Simulation summary

an O vacancy near the interface of Al2O3 on GaN(0001) (0.8 Å into the amorphous Al2O3 from interface 1, the Ga face, (0001), of GaN against Al2O3) was studied in r2SCAN (remark: one site in one model; a metastable level in HSE06; a lower structure may be missing; the same calculation in HSE06 missed its lab check), where its Et − Ev (+2/+1), GaN equals 1.62 eV.
a near-interface Ga dangling bond with three N back-bonds at SiO2 on both polar faces of GaN (0.7 Å into the GaN from interface 1, the Ga face, (0001), of GaN against SiO2) was studied in TASK (remark: one site in one model; the same calculation in HSE06 failed its lab check on Si and SiC), where its Et − Ev (+1/0), GaN equals 2.44 eV.